First-principles data

Q: What does HSE give for Be on the Si site paired with Ge on the Si site (BeSi–GeSi) in 4H-silicon carbide (space group P63mc) (4H polytype, charge -1, spin 1/2, on the hexagonal site of Si and the hexagonal site of Si, about C1 symmetry, nucleus: Si with 4 C at 1.85 to 1.90 Å, 1.85 Å from the atom with the most spin, mean of 2 alike) (remark: the isotropic part lacks core polarization)?
A: The smallest-magnitude principal value of the ²⁹Si hyperfine tensor is 24.3 MHz, the ²⁹Si principal hyperfine coupling constant (intermediate in magnitude) is 24.6 MHz and the silicon-29 hyperfine interaction along the principal axis of strongest coupling is 26.2 MHz.

Q: What does HSE give for Au on Si's site next to Ga on Si's site in diamond cubic Si (space group Fd-3m) (charge +1, spin 1/2, about Cs symmetry, nucleus: Si with 4 Si at 2.33 to 2.36 Å, 6.14 Å from the atom with the most spin, mean of 2 alike) (remark: the isotropic part lacks core polarization)?
A: The smallest-magnitude principal value of the ²⁹Si hyperfine tensor is -3.70 MHz, the ²⁹Si principal hyperfine coupling constant (intermediate in magnitude) is -4.53 MHz and the silicon-29 hyperfine interaction along the principal axis of strongest coupling is -16.4 MHz.

Task: estimate the HSE result for Ga on the Si site paired with S on the O site (GaSi–SO) in low quartz (silica) (charge +2, spin 1/2, about C1 symmetry, nucleus: Si with 3 O at 1.58 to 1.60 Å and 1 S at 2.35 Å, 2.35 Å from the atom with the most spin) (remark: the isotropic part lacks core polarization).
Answer: smallest-magnitude principal value of the ²⁹Si hyperfine tensor 18.8 MHz, ²⁹Si principal hyperfine coupling constant (intermediate in magnitude) 19.5 MHz and silicon-29 hyperfine interaction along the principal axis of strongest coupling 21.6 MHz